formula	space group	case	theory	remark	result
Y2TaSbO8	Cm	-	PBE	-	crystal density 6.258 g/cm^3; mean nearest-neighbour distance 2.021 Å; unit-cell edge length a 15.28 Å; cell parameter along the b axis 3.894 Å; length of lattice vector c 5.426 Å; conventional unit cell angle β 90.01 deg
Fe2Co2Pd	I4mm	+0.75% biaxial strain in the (100) plane	LDA	-	net spin moment 1.74 μ_B/atom
KHF2	I4/mcm	-0.75% uniaxial strain along [100]	r2SCAN	doubtful	m_h* (harmonic average over directions) 4.724 m_0
SrAl2ZrO6	I-42m	at 2.5 GPa	LDA	-	cell volume per atom 9.7 Å^3/atom